Simulation summary

β-Si3N4(0001) with 6.0 NH2 and 6.0 NH per nm², reaction N-Zr(C5H5)(NMe2)2* + N2H4 → N-Zr(C5H5)(NMe2)(NHNH2)* + HNMe2 (co-reactant's ligand exchange; following N-H* + ZrCp(NMe2)3 → N-Zr(C5H5)(NMe2)2* + HNMe2; the grafted Zr is bonded to one NH of the surface), 1.50 nm² cell / r2SCAN+rVV10 / length of the new Zr-N bond in the product: 2.07 Å